DFT results

RS-DDH predicts that a neutral missing Se atom (v_{Se}) (next to 1 Ga and 1 In) in InGaSe3 (Cc, #9) (simulation box of 30 atoms) has a computed largest eigenvalue gap in the neighborhood of the Fermi level of 2.229 eV and a computed HOMO-LUMO energy gap ΔE_HL of 2.229 eV.
PBEsol predicts that In at the Zn position (In_{Zn}) in CdZnSeTe (Pmn21, #31) (1 in every 8 substituted) (remark: doubtful) has a computed largest eigenvalue gap in the neighborhood of the Fermi level of 0.219 eV.